First-principles data

Q: What does r²SCAN give for CuIn12V3O28 (P1)?
A: The atomic volume is 11.8 A^3/atom.

Q: What does the study of adsorption in HSE06 (starting from r2SCAN's structures) give for a (112)-oriented tetragonal BaIr₂Zn₂ surface (I4/mmm)?
A: The C adsorption energy (HSE06) is 1.70 eV, the O adsorption energy (HSE06) is 0.46 eV and the HSE06 adsorption energy of C relative to that of O is 1.233 eV.

Task: estimate the HSE06 with spin-orbit coupling where it matters, averaged at 300 K, over all directions result for orthorhombic InSbSe (Pnma).
Answer: avg. m_h* at the HSE06 level 0.53 m0

Q: What does r2SCAN+rVV10 give for a (001)-oriented tetragonal Y₄As₂O surface (I4/mmm)?
A: The surface energy σ is 1.11 J/m^2.